{"formula": "CsNaHfF6", "sg": "F-43m", "xc": "HSE06", "total magnetic moment per atom [Bohr magnetons per atom]": 0.00}
{"formula": "Mn₃Co₂O₈", "sg": "#166", "xc": "r2SCAN", "E_f [eV/atom]": -1.73}
{"formula": "WRaO₄", "sg": "#88", "case": "gap: HSE06", "xc": "the Bethe-Salpeter equation (on r2SCAN's bands, from HSE06's gap)", "optical gap (first bright exciton, based on the HSE06 fundamental gap) [eV]": 4.53}
{"formula": "ZnLi₂Cl₄", "sg": "#227", "xc": "HSE06", "computed minimum vertical gap between the valence and conduction bands [eV]": 5.82}
{"formula": "AgLuRbTe₄", "sg": "#129", "xc": "r2SCAN+rVV10, from the Fermi surface", "mean intraband plasma frequency [eV]": 4.66}
{"formula": "PNCl2", "sg": "Pna21", "xc": "HSE06", "computed minimum vertical gap between the valence and conduction bands [eV]": 5.85}
{"formula": "Li2BeF4", "sg": "P-3m1", "xc": "r2SCAN", "ion-clamped dielectric constant (r²SCAN)": 1.90}
{"formula": "MgK₃H₅", "sg": "#140", "xc": "r2SCAN+rVV10", "volume per atom [Å³ per atom]": 18.1}
{"formula": "MgSiF₆", "sg": "#225", "xc": "HSE06", "computed band gap [eV]": 9.97}
{"formula": "CoNa₂Cl₄", "sg": "#62", "xc": "r2SCAN+U+rVV10", "remark": "the magnetic order is undecided", "total magnetic moment per atom [Bohr magnetons per atom]": 0.00}
{"formula": "RbOCN", "sg": "#160", "xc": "DD-r2SCANH with spin-orbit coupling", "lowest direct band-to-band transition energy minus band gap in DD-r2SCANH [eV]": 0.27}
{"formula": "ScFeO₃", "sg": "#148", "xc": "r2SCAN+U", "total magnetic moment per atom [Bohr magnetons per atom]": 0.00}